{"compound": "tetragonal Cr2Ga", "space_group": "I4/mmm, no. 139", "method": "r²SCAN", "elastic constant C11 [GPa]": 199, "elastic constant C12 [GPa]": 73.8, "elastic constant C13 [GPa]": 45.9, "elastic constant C33 [GPa]": 165, "elastic constant C44 [GPa]": 123, "elastic constant C66 [GPa]": 123}
{"compound": "SrPtGa3", "space_group": "Cmcm", "method": "r²SCAN", "elastic constant C11 [GPa]": 124, "elastic constant C12 [GPa]": 60.3, "elastic constant C13 [GPa]": 60.2, "elastic constant C22 [GPa]": 142, "elastic constant C23 [GPa]": 51.0, "elastic constant C33 [GPa]": 111}